{"formula": "V2NbHfO8", "sg": "#47", "xc": "DFT-LDA", "remark": "doubtful: it includes the strain energy of another functional's geometry", "excess enthalpy over a mechanical mixture of Pmmm HfV3O8 and Pmmm HfNb3O8 [meV per atom]": -31.16}